Simulation summary

formula, system, method, remark, relative energy with respect to the wurtzite phase [meV per formula unit]
GaN in the NaCl (B1) structure containing 4.17% beryllium and 4.17% germanium on the metal sites, "stress-free, one quasi-random Ga44Be2Ge2N48 cell", DFT-LDA, the same calculation in r2SCAN+rVV10 missed its lab check, 871.2